{"compound": "ordered Zn0.25Hg0.75Se0.25Te0.75", "space_group": "P4/mmm, tetragonal", "method": "MACE-MPA-0 (machine-learned potential)", "remark": "without LO-TO splitting", "highest phonon wavenumber at q = 0 (without LO–TO splitting) [cm-1]": 121}